First-principles data

TASK gives F on N's site with added H near the interface of Al2O3 on GaN(0001) (0.4 Å into the GaN from interface 1, the Ga face, (0001), of GaN against Al2O3) (remark: one site in one model; includes a wider rearrangement of the stack; the same calculation in HSE06 missed its lab check) a defect transition level (+1/-1) above EV of GaN of 2.68 eV.
TASK predicts that Si on Ga's site with added H near the interface of Al2SiO5 on GaN(0001) (3.5 Å into the GaN from interface 1, the Ga face, (0001), of GaN against Al2SiO5) (remark: one site in one model; one charge is only metastable; the passivant doesn't stay bonded at the defect; the same calculation in HSE06 missed its lab check) has a defect transition level (+2/+1) above EV of GaN of 3.21 eV.